Relaxed structures from a DFT study of one F atom on free-standing monolayer h-BN with a single B vacancy whose 3 rim atoms are replaced by O

They can include metastable forms, forms that only their symmetry keeps from distorting, and reference structures, such as a clean host or a free molecule. Many lattices were held, and may come from another functional. Learned potentials proposed many of the starting structures, and made any amorphous part.

A sheet (35 B, 1 F, 33 N and 3 O atoms, net moment 1 μB), relaxed in r2SCAN+rVV10:
72
Lattice="14.9898 0 0 -7.4949 12.9816 0 0 0 14" pbc="T T F"
B 4.996 0.003 5.913
B 7.495 0.005 5.91
N 2.457 1.425 5.933
N 4.984 1.445 5.926
N 7.496 1.447 5.927
O -0.002 1.548 5.93
B 1.214 2.175 5.929
B 3.718 2.152 5.931
B 6.24 2.167 5.932
B 8.754 2.165 5.941
N -1.25 3.622 5.931
N 1.248 3.62 5.923
N 3.74 3.601 5.935
N 6.244 3.608 5.947
N 8.746 3.609 5.941
N 11.25 3.602 5.934
B -2.498 4.334 5.925
B -0.001 4.34 5.916
B 2.497 4.334 5.927
B 4.993 4.326 5.949
B 9.998 4.328 5.936
N -2.501 5.778 5.907
N 0 5.782 5.899
N 2.499 5.776 5.921
N 9.991 5.774 5.933
B -3.752 6.496 5.916
B -1.251 6.5 5.896
B 1.251 6.497 5.903
B 3.749 6.493 5.95
N -3.751 7.939 5.91
N -1.25 7.94 5.883
N 1.251 7.941 5.893
B -4.999 8.664 5.942
B -2.499 8.661 5.891
B -0.002 8.662 5.882
B 2.498 8.662 5.926
N -4.995 10.1 5.934
N -2.497 10.1 5.888
N 0 10.103 5.881
N 2.495 10.1 5.921
B -3.748 10.819 5.911
B -1.249 10.824 5.889
B 1.25 10.822 5.902
N -3.744 12.262 5.922
N -1.248 12.266 5.898
N 1.251 12.265 5.916
B -5.014 12.954 5.95
B 9.999 0.004 5.964
N 10.006 1.445 5.958
N 12.532 1.427 5.998
B -1.221 2.176 5.959
B 11.273 2.151 5.961
B 7.495 4.331 5.953
N 4.997 5.773 5.968
N 7.494 5.775 5.972
B 6.248 6.505 5.995
B 8.74 6.501 5.959
N 3.749 7.937 5.959
N 6.249 7.945 6.042
N 8.735 7.95 5.973
B -6.24 10.845 6.013
B 3.744 10.821 6.028
O -6.166 12.217 5.99
N 3.744 12.259 6.025
B 4.998 8.656 6.05
B 7.493 8.698 6.055
N 7.498 10.143 6.148
B 5.035 12.95 6.128
N 4.978 10.092 6.176
O 6.14 12.239 6.364
B 6.229 10.841 6.707
F 6.24 10.691 8.119

A sheet (35 B, 1 F, 33 N and 3 O atoms, net moment 1 μB), relaxed in r2SCAN+rVV10:
72
Lattice="14.9898 0 0 -7.4949 12.9816 0 0 0 14" pbc="T T F"
O -6.187 12.226 5.955
B 4.979 0.012 6.076
B 7.475 0.012 6.081
B 9.972 0.011 6.082
N 2.441 1.434 6.059
N 12.511 1.431 6.078
N 4.965 1.453 6.073
N 7.475 1.455 6.079
N 9.985 1.452 6.083
O -0.019 1.552 6.061
B -1.238 2.181 6.084
B 1.196 2.183 6.077
B 3.704 2.163 6.074
B 6.221 2.174 6.078
B 8.73 2.173 6.083
B 11.248 2.16 6.087
N -1.269 3.624 6.105
N 1.229 3.625 6.098
N 3.72 3.609 6.083
N 6.223 3.616 6.081
N 8.726 3.616 6.088
N 11.229 3.608 6.098
B -0.021 4.346 6.107
B 2.478 4.34 6.096
B 4.972 4.335 6.085
B 7.475 4.338 6.086
B 9.977 4.333 6.096
B 12.471 4.339 6.107
N -2.52 5.782 6.114
N -0.021 5.786 6.113
N 2.478 5.782 6.102
N 4.976 5.781 6.09
N 7.474 5.783 6.089
N 9.972 5.78 6.101
B -1.271 6.504 6.114
B 1.229 6.504 6.107
B 3.727 6.502 6.096
B 6.227 6.507 6.089
B 8.722 6.506 6.095
B 11.221 6.501 6.108
N -3.768 7.943 6.105
N -1.271 7.945 6.11
N 1.227 7.945 6.105
N 3.726 7.943 6.095
N 6.229 7.954 6.085
N 8.719 7.954 6.091
B -2.52 8.664 6.105
B -0.022 8.666 6.104
B 2.477 8.665 6.098
B 4.974 8.664 6.089
B 7.473 8.691 6.081
B 9.974 8.663 6.094
N -5.012 10.103 6.077
N -2.518 10.107 6.096
N -0.022 10.109 6.096
N 2.473 10.106 6.092
N 4.97 10.104 6.085
N 7.473 10.15 6.062
B -6.247 10.832 6.068
B -3.763 10.826 6.083
B -1.269 10.83 6.092
B 1.227 10.83 6.09
B 3.72 10.826 6.086
B 6.202 10.853 6.071
O 6.141 12.222 6.057
N -3.761 12.27 6.067
N -1.268 12.273 6.082
N 1.228 12.272 6.084
N 3.721 12.268 6.08
B -5.01 12.974 6.064
B 4.987 12.962 6.073
F -6.133 12.2 8.045
